r²SCAN gives O migration by the interstitial mechanism in TiN (Fm-3m) (at the highest saddle for diffusion in three dimensions, O next to 1 N and 3 Ti) a minimum O-N distance of 1.67 Å, a minimum O-Ti distance of 1.92 Å, an O offset from the nearest ideal N position of 1.11 Å and a jump length λ of the oxygen atom of 1.08 Å.
r²SCAN gives interstitial O diffusion in TaN (P6̄m2) (at the highest-energy transition state for diffusion along [001], O coordinated by 3 N and 6 Ta) a minimum O-N distance of 2.04 Å, a minimum O-Ta distance of 2.22 Å, an O offset from the nearest ideal N position of 1.70 Å and a jump length λ of the oxygen atom of 2.89 Å.